Calculated properties

r²SCAN gives Bi-for-Pd substitution in amorphous Pd80Si20 (averaged over sites) (remark: not checked against measurements; a learned potential made the glass; some hops differ from the host atom's; sites were chosen for an easy hop of the host's atom) an impurity–vacancy binding energy with a neighboring V_Pd (positive values mean attraction) of 0.46 eV.